DFT results

HSE06 run on Cd6SSe2Te3 (Pmm2), neutral Te-on-Cd antisite (site 1 of 4), 24-atom cell finished: theoretical widest gap in the density of states around EF = 0.246 eV, theoretical highest occupied to lowest unoccupied eigenvalue gap = 0.000 eV, M_tot per cell = 0.000 μ_B, largest on-site spin moment = 0.000 μ_B
evGW0@r²SCAN run on rhombohedral CdB2GeO6 (R-3, No. 148), Zn replacing Cd (Zn_Cd), 1 of 4 replaced finished: theoretical widest gap in the density of states around EF = 6.497 eV, theoretical highest occupied to lowest unoccupied eigenvalue gap = 6.497 eV